When a surface Ru atom (bonded to 9 Ru, and to Mo of the adsorbate; 1.1 Å below the adsorbate-free surface's top heavy atom) beside intact adsorbed Mo(C6H6)2 on 0.25 ML O(hcp)/Ru(0001)-(2×2) (coverage 0.99 per nm²) is calculated with r²SCAN on r²SCAN+rVV10 geometries (remark: partly dissociated, with a bond stretched by over 18%; at best metastable, as a reacted form is lower; a bond of the surface opens), the Bader charge on Ru in the ground state is -0.18 e and the net Bader charge of the core-ionized ruthenium atom, core-hole charge included is -0.48 e.